With GGA-PBEsol, we obtain for a single magnesium atom on the (0001) face of titanium (remark: the same calculation in r2SCAN+rVV10 missed its lab check on metal adatoms; the program warned about an electronic state) an adatom binding energy relative to the free atom (negative = bound) of -2.166 eV.
Calculations on a single Co adatom on 1 ML pseudomorphic Cu/Rh(111) with r2SCAN+rVV10 (remark: this method missed its lab check on metal adatoms; the slab's magnetism may be an artefact; the added element's arrangement is assumed) yield an adatom binding energy relative to the free atom (negative = bound) of -3.369 eV.
With r2SCAN+rVV10, we obtain for a single magnesium atom on the (100) face of iron (remark: this method missed its lab check on metal adatoms) an adatom binding energy relative to the free atom (negative = bound) of -1.616 eV.
Calculations on a single Y adatom on Ru(0001) with RPBE (remark: the same calculation in r2SCAN+rVV10 missed its lab check on metal adatoms) yield an adatom binding energy relative to the free atom (negative = bound) of -5.282 eV.